Simulation summary

Q: What does DFT-HSE06 give for the (110) surface of VWSn (space group I4/mmm) (6.7 Å film) (remark: doubtful)?
A: The magnetization M is 0.6 μB per atom.

Q: What does DFT-PBEsol give for a (110) slab of potassium iron selenide (KFe₂Se₃) (space group No. 63) (6.9 Å thick layer)?
A: The magnetization M is 0.2 μB per atom.

Q: What does HSE12s give for Sr3Co2O4Cl2 (space group I4/mmm)?
A: The magnetization M is 0.5 μB per atom.

Task: estimate the optB88-vdW result for the Cr-Mn-Ni compound CrMn₂Ni (space group No. 123) (remark: doubtful).
Answer: magnetization M 1.0 μB per atom